LAK on r2SCAN geometries predicts that an O atom (neighbours Ga at 1.92 Å (which has 4 O), Ga at 2.00 Å (5 O), In at 2.32 Å (6 O), In at 2.34 Å (6 O); 2.5 Å from the defect) at an O vacancy (charge +2; the missing O was bonded to 3 In and 1 Ga; nearest metals In at 2.0 Å, In at 2.0 Å, Ga at 2.2 Å, In at 2.6 Å and Ga at 3.7 Å) in amorphous In-Ga oxide (In:Ga = 3:1) (remark: such values missed their lab check; a learned potential made the glass) has a quadrupole coupling C_Q of ¹⁷O of 2.66 MHz and a field-gradient asymmetry η of 0.64.